Within r2SCAN+rVV10 with HSE06 band edges, NdHg(100)/Cu2CdGeTe4(001) (remark: this method failed a lab check: a barrier's change between two metals on one substrate; 4f levels left out) is found to have an n-type Schottky barrier of 0.373 eV and a p-type Schottky barrier of 0.152 eV.
Within r2SCAN+rVV10 with HSE06 band edges, Au(111)/Ca2Si(001), coincidence cell 4 (remark: this method failed a lab check: a barrier's change between two metals on one substrate) is found to have an n-type Schottky barrier of 0.561 eV and a p-type Schottky barrier of 0.116 eV.
Within r2SCAN with HSE06 band edges, Ga2AsSb(110) covered by NiSi (remark: this method failed a lab check: a barrier's change between two contacts on one III–V crystal; this method failed a lab check: a barrier's change between two nitrides or other such compounds on Si or Ge) is found to have an n-type Schottky barrier of 0.0183 eV and a p-type Schottky barrier of 0.393 eV.
Within r2SCAN+rVV10 with HSE06 band edges, HfN(100)/ZrSe2(0001) (remark: this method failed a lab check: a barrier's change between two metals on one substrate) is found to have an n-type Schottky barrier of 0.129 eV and a p-type Schottky barrier of 0.716 eV.
TiN(100)/CdF2(110) was studied in r2SCAN+rVV10 with HSE06 band edges (remark: this method failed a lab check: a barrier's change between two metals on one substrate), where its n-type Schottky barrier equals 0.136 eV and its p-type Schottky barrier equals 5.09 eV.
Within r2SCAN+rVV10 with HSE06 band edges, W5Si3(110)/trigonal SiO2(10-11), coincidence cell 2 (remark: this method failed a lab check: a barrier's change between two metals on one substrate) is found to have an n-type Schottky barrier of 4.33 eV and a p-type Schottky barrier of 3.53 eV.
Within r2SCAN+rVV10 with HSE06 band edges, Mg(0001)/MgB9N(0001) (remark: this method failed a lab check: a barrier's change between two metals on one substrate) is found to have an n-type Schottky barrier of 1.17 eV and a p-type Schottky barrier of 1.18 eV.
Within r2SCAN+rVV10 with HSE06 band edges, Rh(100)/RbLaO2(10-14) (remark: this method failed a lab check: a barrier's change between two metals on one substrate) is found to have an n-type Schottky barrier of 2.27 eV and a p-type Schottky barrier of 2.47 eV.
P63/mmc Hf3Al3C5(0001) on Pnma YScO3(001) was studied in r2SCAN+rVV10 with HSE06 band edges (remark: this method failed a lab check: a barrier's change between two metals on one substrate), where its n-type Schottky barrier equals 2.15 eV and its p-type Schottky barrier equals 4.15 eV.
Within r2SCAN+rVV10 with HSE06 band edges, Rh(100)/Ba3MgNb2O9(10-12), coincidence cell 2 (remark: this method failed a lab check: a barrier's change between two metals on one substrate) is found to have an n-type Schottky barrier of 0.989 eV and a p-type Schottky barrier of 3.27 eV.
Nb5B6(010)/Ca4Sb2O(001) was studied in r2SCAN+rVV10 with HSE06 band edges (remark: this method failed a lab check: a barrier's change between two metals on one substrate), where its n-type Schottky barrier equals -0.158 eV and its p-type Schottky barrier equals 1.52 eV.
BeTe(001) covered by Au was studied in r2SCAN with HSE06 band edges (remark: this method failed a lab check: a barrier's change between two contacts on one III–V crystal; this method failed a lab check: a barrier's change between two nitrides or other such compounds on Si or Ge), where its n-type Schottky barrier equals 1.86 eV and its p-type Schottky barrier equals 0.551 eV.